{"compound": "SrTa2O6", "space_group": "C2/m", "system": "+1.5% biaxial strain in the (100) plane", "method": "HSE06+BSE", "electron–hole binding energy of the lowest direct excitonic state [eV]": 1.113, "lowest dipole-allowed exciton energy [eV]": 5.039, "refractive index n at 589 nm with electron-hole interaction": 2.021}
{"compound": "Rb3AlF6", "space_group": "I4/mmm", "method": "G0W0+BSE", "electron–hole binding energy of the lowest direct excitonic state [eV]": 1.454, "refractive index n at 589 nm with electron-hole interaction": 1.398}
{"compound": "LiTcO4", "space_group": "Cmcm", "system": "on the lattice of LiMnO4", "method": "HSE06+BSE", "electron–hole binding energy of the lowest direct excitonic state [eV]": 2.319, "lowest dipole-allowed exciton energy [eV]": 3.659, "absorption edge at α = 10 μm⁻¹ [eV]": 3.561}
{"compound": "Na2TiF6", "space_group": "P-31m", "method": "HSE06+BSE", "electron–hole binding energy of the lowest direct excitonic state [eV]": 4.119, "lowest dipole-allowed exciton energy [eV]": 4.084, "refractive index n at 589 nm with electron-hole interaction": 1.553, "lab value": "Na2TiF6 (hexagonal, P321): refractive index = 1.412 (at 589 nm, along c)"}